{"formula": "HfS4Sn", "sg": "C2/m", "case": "two-dimensional structure, 1 layer", "xc": "PBE+D3(BJ)", "cleaving energy [J/m^2]": 0.3}
{"formula": "GaSeTeTl", "sg": "R3m", "case": "two-dimensional structure, 3 layers", "xc": "r2SCAN+D3(BJ)", "cleaving energy [J/m^2]": 0.4}
{"formula": "ordered WS1.5Se0.5", "sg": "Cm", "case": "two-dimensional structure, 3 layers", "xc": "PBE", "remark": "doubtful: it includes the strain energy of another functional's geometry", "cleaving energy [J/m^2]": -0.1}
{"formula": "ordered InTe0.5Se0.5", "sg": "Cm", "case": "two-dimensional structure, 1 layer", "xc": "r2SCAN+D3(BJ)", "cleaving energy [J/m^2]": 0.2}